Simulation summary

alpha-quartz SiO2 (P3221), Ge on Si's site next to interstitial O, charge -1, spin 1/2, about C1 symmetry, nucleus: O with 1 Si at 1.60 Å and 1 Ge at 1.76 Å, 2.65 Å from the atom with the most spin
functional: HSE06 hybrid DFT
site-projected net spin of p character (PAW sphere): -0.003 electrons

corundum (Al2O3), Si-vacancy pair (SiAl–VO), charge 0, spin 1/2, about C1 symmetry, nucleus: O with 4 Al at 1.83 to 2.02 Å, 4.35 Å from the atom with the most spin
functional: HSE06 hybrid DFT
remark: this charge is never the stable one
site-projected net spin of p character (PAW sphere): 0.035 electrons